K6OSeS (space group P3m1), 1 + 1 superlattice by MACE-MPA-0 (machine-learned potential) → cell volume per atom 28.5 Å³ per atom
TaVSi$_{4}$ (space group #123), superlattice, 1/1 stacking by LAK (remark: doubtful: it includes the strain energy of another functional's geometry) → formation enthalpy -0.28 eV per atom
Ta$_{5}$V$_{5}$Cu$_{2}$ (space group #51), superlattice, 2/2 stacking by HSE06 → cell volume per atom 15.2 Å³ per atom
ordered NbZr$_{0.5}$Ti$_{0.5}$Si$_{2}$ (space group #6) by r²SCAN → density 5.772 g/cm3, mean nearest-neighbour distance 2.517 Å, a-axis length 5.101 Å, unit cell dimension b 3.723 Å, lattice parameter c 6.625 Å, β (conventional cell) 90.70 °